{"formula": "a-SiO₂ with an OH site density of 4.1 sites/nm²", "case": "reaction OH* + pyrrole → NC4H4* + H2O, 1.45 nm² supercell, gas pressure 10 Pa", "xc": "transition-state theory on r²SCAN+rVV10", "remark": "this method missed its lab check on sticking probabilities; an approximate top, which may be no true saddle; one patch of a glass that a learned potential made; the adsorbed and transition states count from slightly different forms of the surface; the slab has a lower form", "log10 of the site-normalized net reaction rate in s⁻¹ at 150 °C, with competing channels neglected": -9.6, "log10 of the site-normalized net reaction rate in s⁻¹ at 250 °C, with competing channels neglected": -7.9, "log10 of the site-normalized net reaction rate in s⁻¹ at 350 °C, with competing channels neglected": -6.6, "log10 of the site-normalized net reaction rate in s⁻¹ at 450 °C, with competing channels neglected": -5.7}